AgCNO in Pm / r2SCAN+D3(BJ) / energy relative to the Cmcm order 50.58 meV/atom
AlBa3O6Sc in Cmmm / DFT-HSE06 / energy relative to the Cmcm order 2.639 meV/atom